First-principles data

Q: What does PBEsol + SOC give for HfNi₂Sb (space group P6₃/mmc, no. 194)?
A: The ωp (E ∥ a) is 3.7 eV and the plasma energy along the c axis is 1.8 eV.

Task: estimate the r²SCAN result for CdHo₂Ge₂ (space group P4/mbm, no. 127).
Answer: plasma frequency 3.0 eV, Fermi-surface rms of the electron group velocity 0.53 ×10⁶ m/s, N(EF) for both spins 0.27 per eV per atom, EPC constant λ 0.28, transport electron-phonon coupling constant 0.31 and median phonon energy weighted by α_tr²F(ω)/ω 13 meV

Task: estimate the r²SCAN result for Al₂Li₃ (space group R3̄m, no. 166).
Answer: plasma frequency 5.3 eV, Fermi-surface rms of the electron group velocity 0.98 ×10⁶ m/s, N(EF) for both spins 0.18 per eV per atom, EPC constant λ 0.28, transport electron-phonon coupling constant 0.28 and median phonon energy weighted by α_tr²F(ω)/ω 26 meV

Task: estimate the r²SCAN result for Al₃Cu₂ (space group P3̄m1, no. 164).
Answer: ωp (E ∥ a) 6.4 eV and plasma energy along the c axis 5.8 eV

Q: What does r²SCAN give for Al8C3N4 (space group R-3m)?
A: The plasma frequency is 1.9 eV, the Fermi-surface rms of the electron group velocity is 0.41 ×10⁶ m/s, the Allen–Dynes logarithmically averaged phonon energy is 43 meV, the coupling-weighted RMS phonon energy is 58 meV, the λ⟨(ħω)²⟩ is 840 meV² and the energy below which phonons contribute 50% of the EPC constant λ is 48 meV.

Task: estimate the r²SCAN result for MoHfP (space group P6̄2m, no. 189).
Answer: ωp (E ∥ a) 2.1 eV and plasma energy along the c axis 3.4 eV

Task: estimate the r²SCAN result for Zn₆Ca₂Ge₃ (space group P6̄2m, no. 189).
Answer: ωp (E ∥ a) 2.1 eV and plasma energy along the c axis 4.4 eV

Task: estimate the r²SCAN result for Ti₅CN₄ (space group Immm, no. 71).
Answer: plasma frequency 6.7 eV, Fermi-surface rms of the electron group velocity 0.66 ×10⁶ m/s, Allen–Dynes logarithmically averaged phonon energy 35 meV, coupling-weighted RMS phonon energy 44 meV, λ⟨(ħω)²⟩ 1300 meV² and energy below which phonons contribute 50% of the EPC constant λ 33 meV

Q: What does PBEsol + SOC give for Sn₃AuBa (space group I4mm, no. 107)?
A: The plasma frequency is 4.3 eV, the Fermi-surface rms of the electron group velocity is 0.89 ×10⁶ m/s, the Allen–Dynes logarithmically averaged phonon energy is 8.2 meV, the coupling-weighted RMS phonon energy is 11 meV, the λ⟨(ħω)²⟩ is 39 meV² and the energy below which phonons contribute 50% of the EPC constant λ is 8.1 meV.

Task: estimate the PBEsol + SOC result for SrHg2In2 (space group I4/mmm).
Answer: ωp (E ∥ a) 5.8 eV and plasma energy along the c axis 3.9 eV

Task: estimate the r²SCAN result for Pd₉Zr₂La (space group P4/mmm, no. 123).
Answer: plasma frequency 3.3 eV, Fermi-surface rms of the electron group velocity 0.78 ×10⁶ m/s, Allen–Dynes logarithmically averaged phonon energy 15 meV, coupling-weighted RMS phonon energy 17 meV, λ⟨(ħω)²⟩ 18 meV² and energy below which phonons contribute 50% of the EPC constant λ 16 meV

Q: What does r²SCAN give for Zr2NiSi (space group P21/m)?
A: The plasma frequency is 3.3 eV, the Fermi-surface rms of the electron group velocity is 0.31 ×10⁶ m/s, the Allen–Dynes logarithmically averaged phonon energy is 18 meV, the coupling-weighted RMS phonon energy is 21 meV, the λ⟨(ħω)²⟩ is 230 meV² and the energy below which phonons contribute 50% of the EPC constant λ is 18 meV.

Q: What does PBEsol + SOC give for anti-CdI2-type Ta₂C?
A: The plasma frequency is 2.5 eV, the Fermi-surface rms of the electron group velocity is 0.40 ×10⁶ m/s, the N(EF) for both spins is 0.21 per eV per atom, the EPC constant λ is 0.16, the transport electron-phonon coupling constant is 0.17 and the median phonon energy weighted by α_tr²F(ω)/ω is 19 meV.

Q: What does r²SCAN give for RhGe (space group Pnma)?
A: The plasma frequency is 4.2 eV, the Fermi-surface rms of the electron group velocity is 0.47 ×10⁶ m/s, the Allen–Dynes logarithmically averaged phonon energy is 11 meV, the coupling-weighted RMS phonon energy is 16 meV, the λ⟨(ħω)²⟩ is 150 meV² and the energy below which phonons contribute 50% of the EPC constant λ is 10 meV.

Q: What does r²SCAN give for PtCaSi (space group P2₁3, no. 198)?
A: The plasma frequency is 2.9 eV, the Fermi-surface rms of the electron group velocity is 0.62 ×10⁶ m/s, the Allen–Dynes logarithmically averaged phonon energy is 14 meV, the coupling-weighted RMS phonon energy is 23 meV, the λ⟨(ħω)²⟩ is 110 meV² and the energy below which phonons contribute 50% of the EPC constant λ is 15 meV.

Q: What does PBEsol + SOC give for Sn₂CuBa (space group Cmcm, no. 63)?
A: The ωp (E ∥ a) is 4.2 eV, the ωp (E ∥ b) is 2.5 eV and the plasma energy along the c axis is 4.5 eV.

Q: What does PBEsol + SOC give for IrNb (space group P4/mmm, no. 123)?
A: The plasma frequency is 7.7 eV, the Fermi-surface rms of the electron group velocity is 0.65 ×10⁶ m/s, the N(EF) for both spins is 0.81 per eV per atom, the EPC constant λ is 0.88, the transport electron-phonon coupling constant is 0.92 and the median phonon energy weighted by α_tr²F(ω)/ω is 13 meV.

Task: estimate the PBEsol + SOC result for Mo₂W₃Nb₂ (space group R3̄m, no. 166).
Answer: ωp (E ∥ a) 6.7 eV and plasma energy along the c axis 6.3 eV

Q: What does r²SCAN give for Sn₂IrCa (space group Cmcm, no. 63)?
A: The ωp (E ∥ a) is 4.7 eV, the ωp (E ∥ b) is 3.3 eV and the plasma energy along the c axis is 4.0 eV.

Q: What does PBEsol + SOC give for Sc3NiPt2In3 (space group P-62m)?
A: The plasma frequency is 3.5 eV, the Fermi-surface rms of the electron group velocity is 0.35 ×10⁶ m/s, the N(EF) for both spins is 0.73 per eV per atom, the EPC constant λ is 0.49, the transport electron-phonon coupling constant is 0.53 and the median phonon energy weighted by α_tr²F(ω)/ω is 12 meV.

Q: What does r²SCAN give for B2 AlRu?
A: The plasma frequency is 8.0 eV, the Fermi-surface rms of the electron group velocity is 0.65 ×10⁶ m/s, the N(EF) for both spins is 0.77 per eV per atom, the EPC constant λ is 0.38, the transport electron-phonon coupling constant is 0.40 and the median phonon energy weighted by α_tr²F(ω)/ω is 19 meV.

Q: What does PBEsol + SOC give for Ir₂LaGeSi (space group I4mm, no. 107)?
A: The ωp (E ∥ a) is 3.1 eV and the plasma energy along the c axis is 5.0 eV.

Q: What does r²SCAN give for AlTi₂C (space group R3̄m, no. 166)?
A: The plasma frequency is 3.7 eV, the Fermi-surface rms of the electron group velocity is 0.50 ×10⁶ m/s, the Allen–Dynes logarithmically averaged phonon energy is 32 meV, the coupling-weighted RMS phonon energy is 41 meV, the λ⟨(ħω)²⟩ is 320 meV² and the energy below which phonons contribute 50% of the EPC constant λ is 32 meV.

Q: What does r²SCAN give for In₈Mg₃Ba₃ (space group Immm, no. 71)?
A: The plasma frequency is 3.1 eV, the Fermi-surface rms of the electron group velocity is 0.59 ×10⁶ m/s, the N(EF) for both spins is 0.31 per eV per atom, the EPC constant λ is 0.33, the transport electron-phonon coupling constant is 0.32 and the median phonon energy weighted by α_tr²F(ω)/ω is 9.9 meV.

Q: What does r²SCAN give for ZnPd₅S (space group P4/mmm, no. 123)?
A: The plasma frequency is 2.9 eV, the Fermi-surface rms of the electron group velocity is 0.38 ×10⁶ m/s, the N(EF) for both spins is 0.33 per eV per atom, the EPC constant λ is 0.31, the transport electron-phonon coupling constant is 0.31 and the median phonon energy weighted by α_tr²F(ω)/ω is 12 meV.

Q: What does r²SCAN give for AlTiN2 (space group P4/mmm)?
A: The plasma frequency is 6.0 eV, the Fermi-surface rms of the electron group velocity is 0.70 ×10⁶ m/s, the N(EF) for both spins is 0.25 per eV per atom, the EPC constant λ is 0.49, the transport electron-phonon coupling constant is 0.67 and the median phonon energy weighted by α_tr²F(ω)/ω is 25 meV.

Q: What does PBEsol + SOC give for LaYPd4Sn2 (space group P-6m2)?
A: The plasma frequency is 4.7 eV, the Fermi-surface rms of the electron group velocity is 0.56 ×10⁶ m/s, the N(EF) for both spins is 0.55 per eV per atom, the EPC constant λ is 0.41, the transport electron-phonon coupling constant is 0.42 and the median phonon energy weighted by α_tr²F(ω)/ω is 10 meV.

Task: estimate the PBEsol + SOC result for SnRh₆Sb (space group Fm3̄m, no. 225).
Answer: plasma frequency 3.8 eV, Fermi-surface rms of the electron group velocity 0.28 ×10⁶ m/s, N(EF) for both spins 1.07 per eV per atom, EPC constant λ 0.41, transport electron-phonon coupling constant 0.43 and median phonon energy weighted by α_tr²F(ω)/ω 17 meV

Task: estimate the PBEsol + SOC result for Zr₂CSb (space group P6₃/mmc, no. 194).
Answer: ωp (E ∥ a) 5.4 eV and plasma energy along the c axis 4.0 eV

Q: What does r²SCAN give for Zn₂Ag₄Ca (space group I4/mmm, no. 139)?
A: The plasma frequency is 6.1 eV, the Fermi-surface rms of the electron group velocity is 0.83 ×10⁶ m/s, the N(EF) for both spins is 0.37 per eV per atom, the EPC constant λ is 0.39, the transport electron-phonon coupling constant is 0.38 and the median phonon energy weighted by α_tr²F(ω)/ω is 11 meV.

Task: estimate the PBEsol + SOC result for Ti₃ZrSb₂P₂ (space group P3m1, no. 156).
Answer: plasma frequency 2.1 eV, Fermi-surface rms of the electron group velocity 0.31 ×10⁶ m/s, N(EF) for both spins 0.30 per eV per atom, EPC constant λ 0.13, transport electron-phonon coupling constant 0.15 and median phonon energy weighted by α_tr²F(ω)/ω 27 meV

Task: estimate the r²SCAN result for fluorite-type Al₂Pt (space group Fm3̄m, no. 225).
Answer: plasma frequency 8.2 eV, Fermi-surface rms of the electron group velocity 1.08 ×10⁶ m/s, N(EF) for both spins 0.38 per eV per atom, EPC constant λ 0.43, transport electron-phonon coupling constant 0.41 and median phonon energy weighted by α_tr²F(ω)/ω 15 meV